First-principles data

According to DFT (PBE), CrAsTe (P2_13) has a ρ_calc of 6.52 g/cm3, an energy above the convex hull of competing phases of 20 meV/atom and a cohesive energy E_c of 3.31 eV/atom.